First-principles data

In2AlAsSb2 [F222], on the lattice of In2AlPSb2 | r2SCAN | DOS near EF (about ±0.2 eV) 0.369 states/eV per atom
Co2CuAl3 [P4/mmm], +0.75% biaxial strain in the (100) plane | BEEF-vdW | DOS near EF (about ±0.2 eV) 0.444 states/eV per atom | strain energy Es 1.042 meV per atom | mean in-plane stress (negative in compression) 1.795 GPa
FeCo₃Au₃ [#8] | r2SCAN | DOS near EF (about ±0.2 eV) 0.623 states/eV per atom | DOS spin polarization near EF -60.28 % | largest local spin magnetic moment μ_spin 3.095 Bohr magnetons
AuSbO₂ [#194] | r2SCAN | DOS near EF (about ±0.2 eV) 0.067 states/eV per atom
BaRuGa₆ [#123] | WC | DOS near EF (about ±0.2 eV) 0.450 states/eV per atom
Al₂TeS [#123] | optB88-vdW | DOS near EF (about ±0.2 eV) 0.352 states/eV per atom | Fermi-surface average of vF 8.475 10⁵ m/s
AuLi₂S₂ [#139] | vdW-DF | DOS near EF (about ±0.2 eV) 0.454 states/eV per atom
TiPt₂Al [#123] | r2SCAN | DOS near EF (about ±0.2 eV) 0.710 states/eV per atom | Fermi-surface average of vF 3.693 10⁵ m/s
SrPd₅ [#216] | r2SCAN | DOS near EF (about ±0.2 eV) 0.690 states/eV per atom
ScZrFeGe2 [C2/m] | r2SCAN | DOS near EF (about ±0.2 eV) 0.648 states/eV per atom
Ga₂Sc₂Se₃Te₃ [#10] | HSE06+D3(BJ) | DOS near EF (about ±0.2 eV) 0.124 states/eV per atom
Fe5CoPd2Ni2 [P4/mmm] | PBEsol | DOS near EF (about ±0.2 eV) 0.870 states/eV per atom | DOS spin polarization near EF -59.49 % | largest local spin magnetic moment μ_spin 2.883 Bohr magnetons
Ti2SiCrC4 [P3m1] | TPSS (remark: doubtful: the run may have ended in a false, metastable or unconverged electronic or spin state) | DOS near EF (about ±0.2 eV) 0.581 states/eV per atom | largest local spin magnetic moment μ_spin 0.001 Bohr magnetons
Ta2Ir5Mn [Amm2] | BEEF-vdW | DOS near EF (about ±0.2 eV) 0.564 states/eV per atom | DOS spin polarization near EF -9.30 % | largest local spin magnetic moment μ_spin 2.702 Bohr magnetons
NbCdI4 [C2/m], on the lattice of VCdI4 | rev-vdW-DF2 (remark: doubtful: a missing or small moment may come from starting with too little spin, or none) | DOS near EF (about ±0.2 eV) 1.001 states/eV per atom
Al2B2P3As [P3m1] | LDA | DOS near EF (about ±0.2 eV) 0.086 states/eV per atom